{"compound": "HgV2O6 (mercury(II) metavanadate)", "space_group": "Amm2", "method": "B3LYP", "calculated min. direct gap [eV]": 3.097}
{"compound": "ordered Mg0.25Zn0.75O", "space_group": "P-4m2", "system": "ε_biax = +2% in the (001) plane", "method": "PBEsol", "strain energy [meV per atom]": 2.553, "direction-averaged in-plane stress σip (positive for tension) [GPa]": 1.724}
{"compound": "In2S3 (indium sulphide)", "space_group": "R-3c", "system": "[0001]–[1-100] shear strain: +4.5%", "method": "DD-r²SCANH", "calculated min. direct gap [eV]": 2.018, "lab value": "unstrained In2S3 (β, tetragonal, spinel type, I41/amd): smallest direct gap = 2.03 eV"}
{"compound": "W4Cu3", "space_group": "P6/mmm", "method": "TASK", "average DOS within approximately ±0.2 eV of the Fermi level [states/eV per atom]": 0.750}
{"compound": "Tl2ZnSiTe4", "space_group": "I-42m", "method": "r2SCAN", "cell volume per atom [Å³/atom]": 31.3}
{"compound": "TaRuBi", "space_group": "F-43m", "method": "r²SCAN+rVV10", "formation energy from the elements [eV/atom]": -0.05}
{"compound": "AgIr7", "space_group": "P4/mmm", "system": "ε_biax = -1.5% in the (110) plane", "method": "GFN1-xTB (tight binding)", "cell volume per atom [Å³/atom]": 15.3}
{"compound": "CaTi2Au3", "space_group": "P4/mmm", "method": "MS1", "average DOS within approximately ±0.2 eV of the Fermi level [states/eV per atom]": 0.749, "spin polarization near the Fermi level [%]": 19.92, "highest spin magnetic moment among all atomic sites [μB]": 0.712}
{"compound": "CaMg6Y", "space_group": "P4/mmm", "method": "r2SCAN", "formation energy from the elements [eV/atom]": -0.05}
{"compound": "LiNbO3-type ZnGeO3", "space_group": "R3c", "system": "+2% uniaxial strain along [11-20]", "method": "PBEsol", "εs": 19.8}
{"compound": "Sc2Al2BiSb", "space_group": "I4mm", "method": "r²SCAN+rVV10", "average DOS within approximately ±0.2 eV of the Fermi level [states/eV per atom]": 0.405}
{"compound": "Ag2CdGeTe4", "space_group": "I-42m", "method": "PBEsol", "elastic stiffness constant C44 [GPa]": 20.15, "Poisson's ratio (Voigt–Reuss–Hill average)": 0.363, "longitudinal acoustic velocity (polycrystalline average) [km/s]": 3.292, "polycrystalline transverse sound velocity [km/s]": 1.526, "Debye temperature ΘD from the average sound velocity [K]": 162.5}